Computed values

| Crystal | Symmetry | System | Functional | Remark | Result |
|---|---|---|---|---|---|
| MnZn4S5 | P63mc | - | SevenNet-0 (machine-learned potential) | - | Debye temperature from elastic constants 309.3 K |
| CaCu5-type Ir$_5$Th | - | - | DFT-PBEsol | without LO-TO splitting | highest-frequency Γ mode without LO–TO splitting 218 cm^-1 |
| trigonal CdZn$_2$Mg$_3$S$_3$Se$_3$ | P31m | +1.2% uniaxial strain along [0001] | DFT-PBE | - | electron effective mass 0.15 m0 |
| thortveitite-type In2Ge2O7 | C2/m | - | DFT-PBE | - | hole effective mass m$_h$* harmonically averaged over directions 1.206 m0 |